First-principles data

HSE06 + transition-state theory with r2SCAN prefactors run on Cl_O in low-density a-InGaZnO4 (5.53 g/cm³), per-site values, averaged (remark: a learned potential made the glass; not checked against measurements; a lower hop is often missed; one hop doesn't show how mobile it is) finished: log10 of the lowest-barrier hop rate per second, charge +1, Cl moving to another site, at 100 °C = 0.1, log10 of the lowest-barrier hop rate per second, charge +1, Cl moving to another site, at 250 °C = 3.8, log10 of the lowest-barrier hop rate per second, charge +1, Cl moving to another site, at 400 °C = 5.9